Calculated properties

formula & space group & system & functional & result \\
\hline
orthorhombic Mg$_{5}$Sc$_{3}$ & Cmmm & Mn$_{Sc}$ (14-fold site), 1 of 12 replaced & r2SCAN+rVV10 & near-Fermi-level density of states (DOS, window half-width ≈ 0.4 eV) 0.755 states/eV per atom; degree of spin polarisation around E$_{F}$ -2.30 %; largest atomic spin magnetic moment 4.383 μ_B \\
monoclinic Cu$_{2}$CdSiTe$_{3}$S & Pc & - & HSE06 hybrid DFT & calculated band gap 1.4 eV \\